At the MACE-MPA-0 (machine-learned potential) level, Zn2InAl3O8 (space group Cm) shows an enthalpy of formation of -2.3 eV atom⁻¹. According to PBE, LaMn4Ga8 (space group I4/mmm) (remark: doubtful: it includes the strain energy of another functional's geometry) has an enthalpy of formation of -0.2 eV atom⁻¹. According to LDA, antiperovskite ZnCNi3 has an enthalpy of formation of -0.1 eV atom⁻¹. According to PBE, CdMnSSe (space group P3m1) (spins ferromagnetic) has an enthalpy of formation of -0.5 eV atom⁻¹. According to rVV10, an ultrathin sheet of HfSeTe (remark: doubtful: it includes the strain energy of another functional's geometry) has an enthalpy of formation of -0.9 eV atom⁻¹. According to PBE+D3(BJ), GeSSe (space group Pc) (remark: doubtful: it includes the strain energy of another functional's geometry) has an enthalpy of formation of -0.3 eV atom⁻¹. According to PET-OMat-S (machine-learned potential), CdZnS2 (space group P3m1) has an enthalpy of formation of -0.7 eV atom⁻¹. According to LDA, CrSi4NbN6 (space group P-3m1) (remark: doubtful: it includes the strain energy of another functional's geometry) has an enthalpy of formation of -0.8 eV atom⁻¹. At the WC level, Ag2CoAl (space group Fm-3m) (remark: doubtful: it includes the strain energy of another functional's geometry) shows an enthalpy of formation of 0.2 eV atom⁻¹. According to r2SCAN, Ag3Cu3Sn2 (space group Pm) (remark: doubtful: it includes the strain energy of another functional's geometry) has an enthalpy of formation of 0.1 eV atom⁻¹. At the PBEsol level, Al5PAs4 (space group I-4m2) shows an enthalpy of formation of -0.5 eV atom⁻¹. At the PBE level, W3HfO8 (space group P2/m) shows an enthalpy of formation of -2.1 eV atom⁻¹. According to PBE, In2GeSiO7 (space group Cm) (remark: doubtful: it includes the strain energy of another functional's geometry) has an enthalpy of formation of -1.8 eV atom⁻¹. At the PET-OMat-S (machine-learned potential) level, NiCoAl2 (space group R3m) shows an enthalpy of formation of -0.1 eV atom⁻¹. At the r2SCAN+D4 level, AuTeI (space group P21/c) (remark: doubtful: it includes the strain energy of another functional's geometry) shows an enthalpy of formation of -0.2 eV atom⁻¹. At the PBE+D3(BJ) level, InGaS2 (space group P3m1) shows an enthalpy of formation of -0.6 eV atom⁻¹. At the PBE level, Ta3V7Ge6 (space group P-62m) shows an enthalpy of formation of -0.3 eV atom⁻¹. According to PBEsol, HfCoIr2Si4 (space group Pm) has an enthalpy of formation of -0.6 eV atom⁻¹. At the r2SCAN level, MnPtAs (space group P-62m) (spins ferromagnetic) (remark: doubtful: it includes the strain energy of another functional's geometry) shows an enthalpy of formation of -0.4 eV atom⁻¹. According to r2SCAN, orthorhombic RuB2 has an enthalpy of formation of -0.3 eV atom⁻¹. According to optB88-vdW, WHfSSe3 (space group P3m1) (remark: doubtful: it includes the strain energy of another functional's geometry) has an enthalpy of formation of -0.9 eV atom⁻¹. At the PBE level, Pd3Y2AlI2 (space group I-4m2) (remark: doubtful: it includes the strain energy of another functional's geometry) shows an enthalpy of formation of -0.9 eV atom⁻¹. At the PBE level, LaFePS (space group P4/nmm) (remark: doubtful: it includes the strain energy of another functional's geometry) shows an enthalpy of formation of -1.1 eV atom⁻¹. At the rev-vdW-DF2 level, PbMgI4 (space group R-3m) shows an enthalpy of formation of -0.9 eV atom⁻¹. At the PET-OMat-S (machine-learned potential) level, Pb3S2Te (space group Cmmm) shows an enthalpy of formation of -0.4 eV atom⁻¹. At the rev-vdW-DF2 level, Zn8S7Se (space group Fmm2) shows an enthalpy of formation of -0.5 eV atom⁻¹. At the PBEsol level, ZrTaSi2 (space group Pmmm) shows an enthalpy of formation of -0.4 eV atom⁻¹. According to PBEsol, AgCuO (space group Cmme) has an enthalpy of formation of -0.3 eV atom⁻¹. According to LDA, Ga3PAs2 (space group Imm2) has an enthalpy of formation of -0.4 eV atom⁻¹. According to MACE-MPA-0+D3(BJ) (machine-learned potential), YInN2 (space group P-4m2) has an enthalpy of formation of -0.8 eV atom⁻¹. At the optB88-vdW level, delta3-MoN shows an enthalpy of formation of -0.7 eV atom⁻¹. Experimentally, MoN (phase not stated) has a formation enthalpy of -70 kJ/mol. According to PET-MAD-S 1.6 (machine-learned potential), ScAlN2 (space group Pmmn) has an enthalpy of formation of -1.8 eV atom⁻¹.